First-principles data

beta-Ga2O3 in C2/m, Pb on Ga's site, charge 0, spin 1/2, on the Ga site with 6 O at a mean 2.00 Å, about Cs symmetry, nucleus: O with 2 Ga at 1.81 Å and 1 Pb at 2.19 Å, 2.19 Å from the atom with the most spin by DD-PBE0 on HSE06 geometries (remark: this charge is never the stable one) => a_iso(¹⁷O) -120 MHz, axial component of the ¹⁷O hyperfine tensor, (A∥ − A_iso)/2 -16.3 MHz, ¹⁷O CQ 6.42 MHz, net spin within the atom's Voronoi cell 0.105 electrons
H-covered InN(0001̄) surface, reaction GaCl(g) + H* → GaHCl* (insertion in a surface bond) at a surface N atom, H on three top atoms in four, 1.30 nm² cell by transition-state theory on HSE06-D3(BJ)//r²SCAN+rVV10 (remark: not checked against measurements) => log10 of the rate in s⁻¹ per unoccupied site for gas-phase reactant at 1 Torr crossing the barrier at 700 °C 2.0, lg(k/s⁻¹), adsorbed state → TS, at 400 °C -1.4, lg(k/s⁻¹), adsorbed state → TS, at 550 °C 1.2, lg(k/s⁻¹), adsorbed state → TS, at 700 °C 3.0
bilayer of SnSSe (S-Sn-Se from the bottom) on GaSe midway between AbbA BaC and AbbA CbA stacking, sites lettered from the bottom, anions in capitals, strained to a common lattice by HSE06-D3(BJ) on r²SCAN+rVV10 geometries (remark: not checked against measurements) => electrostatic potential step Δφ across the slab (vacuum above minus below) 274.0 mV
MgO in Fm-3m, F on O's site next to F on O's site, charge 0, atom: O with 6 Mg at 2.04 to 2.17 Å, 3.4 Å from the defect by PBEsol ΔSCF on r²SCAN geometries (remark: such values missed their lab check) => O 1s binding energy shift with respect to the pristine bulk -0.49 eV
ferroelectric orthorhombic hafnium(IV) oxide, nitrogen-for-oxygen substitution, on the O site with 4 Hf neighbours at a mean 2.18 Å, net spin 0 μB at charge +5 and 1 μB at charge +4, in a metastable form at charge +4 by r²SCAN (remark: it has rearranged away from the named sites; one charge is never the lowest (negative U); an unsure charge correction; a lower structure may be missing; this method missed its lab check) => transition level (5+/4+) above Ev 0.05 eV, transition level (5+/4+) below Ec 4.89 eV
aqueous complexation of [Sn(NH₂OH)(H₂O)₄]²⁺ by NH₂OH yielding [Sn(NH₂OH)₂(H₂O)₂]²⁺ + 2 H₂O, ligand, in any protonation state: hydroxylamine by ωB97M-V/SMD//B3LYP-D4 with 12 explicit outer waters plus a DLPNO-CCSD(T) correction found without them (remark: the same calculation in ωB97M-V/SMD missed its lab check; the method's mean absolute error on like measurements is 2.3 log units) => decadic logarithm of the complexation constant at 25 °C 5.8
gas-phase ligand exchange Cu(acac)2 + SiH(CH3)3 → CuH(acac) + Si(CH3)3(OC(CH3)(CHC(CH3)(O))), acac: acetylacetonate by r²SCAN-D4//ωB97X-D3(BJ) (remark: not checked against measurements) => reaction enthalpy ΔHr (298 K) 106.8 kJ mol⁻¹
Ni2Si in Pnma, B migration by the interstitial mechanism, in the slowest direction, along [100] by RPBE + harmonic transition-state theory on rescaled r²SCAN geometries and vibrations (remark: not checked against measurements; most of the impurity would be trapped at vacancies, so a measured diffusivity would be lower; reaching this path from the most stable site may cost more) => common logarithm of the diffusion constant in m² s⁻¹ at 100 °C -17.4, common logarithm of the diffusion constant in m² s⁻¹ at 400 °C -12.4, common logarithm of the diffusion constant in m² s⁻¹ at 800 °C -10.1, activation energy for diffusion from the Arrhenius slope at 400 °C 0.83 eV, base-10 logarithm of the Arrhenius prefactor for diffusion in m²/s at 400 °C -6.2
tetragonal rutile tin(IV) oxide, calcium-for-tin substitution, net spin 2 μB at charge +2 and 3 μB at charge +1, in a metastable form at charge +2 by DD-r²SCAN (remark: may be a broken-symmetry spin state; the spin is unsure; such values missed their lab check) => Eem^vert (e⁻ capture, initial q = +2) 2.03 eV, vertical photoionization energy for hole emission from charge state +2 1.96 eV
pre-reactive complex for the protonolysis reaction MoBr₄ + CH₃OH → Mo(CH₃O)Br₃ + HBr in the gas phase, triplet by ωB97X-D3(BJ) => hydrogen–bromine distance for the bond that the reaction forms 2.73 Å, bond order (Mayer) of the H–Br bond formed on going from reactants to products 0.00
Ti_i in amorphous Si₃N₄, Fermi level at mid-gap by PBEsol on r²SCAN geometries (remark: not checked against measurements; a learned potential made the glass; no lower charge was tried; the guest binds to a flaw of the glass in some cells) => ground-state charge state 0.00 e
protonolysis reaction SiH₃N(CH₃)₂(g) + CH₃C(O)OH(g) → SiH₃OC(CH₃)(O)(g) + HN(CH₃)₂(g) by ωB97M-V//ωB97X-D3(BJ) => reaction enthalpy ΔHr (298 K) -34.4 kJ mol⁻¹, ΔG_rxn (100 °C, 1 bar) -32.1 kJ mol⁻¹, ΔG_rxn (200 °C, 1 bar) -31.6 kJ mol⁻¹, ΔG_rxn (300 °C, 1 bar) -31.0 kJ mol⁻¹, ΔG_rxn (400 °C, 1 bar) -30.5 kJ mol⁻¹
NH₃* → NH₂* + H* on Mo(321) precovered with 14.4 NH/nm², 1.11 nm² cell by RPBE//rev-vdW-DF2 (remark: the search may have missed a lower arrangement of the layer; any barrier to entering the layer is left out) => apparent activation energy relative to the gas-phase reactant 0.47 eV
otherwise H-covered Si(001)-2×1, band of the Ge-H stretch of GeH bonded to Ge and two Si (one mode per cell) at the reacting site after the step NH3(g) → NH2* + H* (at the two atoms of one dimer (bare Ge and bare Ge)), 2.4 nm² cell by r²SCAN+rVV10 (remark: not checked against measurements; the product may have lower forms) => infrared intensity I⊥ (per cell, field perpendicular to the surface plane) 23 km/mol
β-trisilicon tetranitride, iridium-for-silicon substitution, charge 0, spin 1/2, about Cs symmetry, nucleus: N with 2 Si at 1.71 Å and 1 Ir at 1.86 Å, 1.86 Å from the atom with the most spin by r²SCAN on HSE06 geometries (remark: in a test radical the isotropic part was over 25% off the all-electron value) => isotropic hyperfine parameter A_iso of ¹⁴N 13.7 MHz, dipolar hyperfine coupling T of ¹⁴N (A∥ = A_iso + 2T) 5.36 MHz
Al on the Hf sublattice at the 180° domain boundary on (010) in polar orthorhombic Hf₀.₅Zr₀.₅O₂ (Pca2_1, No. 29), with the tetragonal pattern kept and the polar layers in register, cations ordered in planes that alternate along c, at -1% biaxial strain across the polar axis, charge -1, defect at (0, 0, 0) of the non-polar parent's cell, one defect per 53 Å² of wall, wall moving with oxygen staying in its cation tetrahedron by HSE06 on r²SCAN+rVV10 geometries (remark: not checked against measurements) => domain-wall motion barrier without the defect, for the same wall area 0.094 eV
the gas-phase protolysis Hf(N(CH3)2)3Cp + CH3OH → Hf(N(CH3)2)3(CH3O) + CpH by ωB97X-D3(BJ) => new Hf–O bond length in the first product 1.95 Å, Mayer bond index for the Hf-O bond formed in the first product 1.00, charge on Hf in the first product from Hirshfeld population analysis 0.73 e, length of the newly formed H–C bond in the second product 1.11 Å, H-C Mayer BO (bond formed, product 2) 0.92
clean NiAl(110) surface, ordered monolayer of the alkyne C6H10 (R-C≡CH → RCC* + ½ H2, R = butyl) by rev-vdW-DF2 (remark: this kind of calculation missed its lab check) => surface coverage giving the lowest energy per molecule, out of 3.46 and 4.33 4.33 molecules/nm²
wurtzite zinc monoxide, cadmium-for-zinc substitution, in its lowest form at each charge by HSE06 (remark: not checked against measurements) => change in defect formation energy at -1.5% volumetric strain under hydrostatic deformation, charge state 0 103 meV, change in defect formation energy at +1.5% volumetric strain under hydrostatic deformation, charge state 0 -100 meV, change in defect formation energy at -2% biaxial strain in the (001) plane for charge state 0 145 meV, change in defect formation energy at +2% biaxial strain in the (001) plane for charge state 0 -158 meV, ΔEf (q = 0) at -1% strain under uniaxial stress along [100] 21 meV, ΔEf (q = 0) at +1% strain under uniaxial stress along [100] -22 meV
hexagonal elemental ruthenium in P6₃/mmc, No. 194, Mn_Ru–Mn_Ru defect pair, 96-site supercell, 3.78 Å apart, on lattice sites 3.79 Å apart, sharing 4 host neighbours, parallel moments by r²SCAN => V_rel(pair) − ΣV_rel(isolated defects) 0.0 Å3, greatest distance moved by a host atom 0.01 Å, q_Bader(Mn) 0.68 e, d_min(Mn-Ru) 2.64 Å, off-center displacement of Mn 0.00 Å
RuTi in Pm-3m, Ta migration by the vacancy mechanism, on Ti's site, paired with a vacancy of Ti by PBEsol on r²SCAN geometries (remark: not checked against measurements) => binding energy of the solute–vacancy pair (positive values mean binding) 0.16 eV
anatase titanium(IV) oxide, chromium-for-titanium substitution, charge +1, spin 1/2, about Cs symmetry, nucleus: O with 2 Ti at 1.88 to 1.92 Å and 1 Cr at 2.07 Å, 2.07 Å from the atom with the most spin by HSE06 => ¹⁷O principal hyperfine coupling constant (smallest in magnitude) 1.78 MHz, ¹⁷O principal hyperfine coupling constant (middle by magnitude) 5.63 MHz, largest-magnitude principal value of the ¹⁷O hyperfine tensor -10.4 MHz, core correction A1c to the ¹⁷O Fermi-contact hyperfine coupling 1.40 MHz
amorphous In-Zn mixed oxide with a molar In-to-Zn ratio of 2:1, O atom (bonded to 2 In and 2 Zn at 1.97 to 2.23 Å), defect-free, quenched sample 3 by LAK on r²SCAN geometries (remark: such values missed their lab check; a learned potential made the glass) => ¹⁷O quadrupole coupling C_Q (eQV_zz/h) -0.74 MHz
Sn–O bond cleavage in Sn(OH)₃-OSn(OH)₃ (a cluster model of SnO₂) by OH⁻ in aqueous solution, 3 further explicit waters, etchant at 1 mol/L, hydrolysis by ωB97M-V/SMD//B3LYP-D4 (remark: this method missed its lab check; the metal has fewer neighbors than in many solids, so may react far more easily than its film; the metal may hold too few waters; ωB97M-V's barriers on metals are below measured ones; forms with a further bridge, which can be much lower, were left out) => ΔE‡_elec(gas) contribution to ΔG‡ (25 °C) 32.9 kJ mol⁻¹, contribution of implicit solvation to the free energy of activation at 25 °C 7.4 kJ mol⁻¹, zero-point correction to the Gibbs free energy barrier at 25 °C 2.0 kJ mol⁻¹, thermal correction to ΔH‡ at 25 °C (ZPE not included) -2.8 kJ mol⁻¹, entropic barrier −TΔS‡ at 25 °C 5.6 kJ mol⁻¹